We ran PBE+D3(BJ) on AlB₅P₆ in Amm2 (remark: doubtful) and found that its reciprocal of the direction-averaged inverse hole effective mass is 0.541 mₑ.
We ran PBE+D3 on the indium gallium aluminum oxide In₂GaAlO₆ in P6̄m2 and found that its reciprocal of the direction-averaged inverse hole effective mass is 1.903 mₑ.